First-principles data

CsBa2F5 [I4/mmm] | HSE06+BSE | E$_{b}$^exc of the direct-exciton ground state 1.128 eV | lowest bright exciton energy 6.874 eV | index of refraction at 589 nm (excitons included) 1.582